Computed values

W (space group No. 229), (7 7 2̄) facet, unreconstructed, vicinal to (110)
functional: RPBE on rescaled PBEsol geometries
remark: not checked against measurements
E_surf: 3.32 J/m²

unsupported (010) nanosheet comprising 4 cationic layers of m-HfO₂ (P21/c), bare
functional: r2SCAN+rVV10
remark: not checked against measurements; it may have no barrier to the lower form; only metastable
surface stress f along the 5.09 Å cell axis (f > 0 for tension): 0.39 N/m
surface stress σ_s perpendicular to the 5.09 Å cell vector (negative if compressive): 2.87 N/m
shear surface stress along the 5.09 Å cell edge (absolute value): 2.89 N/m

amorphous Al2O3 with 7.2 OH per nm², O atom (bonded to C, and to Al of the surface) of intact adsorbed acetone, coverage 0.90 per nm²
functional: r2SCAN ΔSCF on r2SCAN+rVV10 geometries
remark: one small patch, and a learned potential made the glass; the surface is metastable, as it has a lower form
O 1s core-level shift excluding final-state screening, relative to the same line of the substrate: 2.24 eV

reaction NH* + O* → OH* + N* on Ru(0001)
functional: rev-vdW-DF2
remark: not checked against measurements
ΔE_rxn (species adsorbed separately): 0.55 eV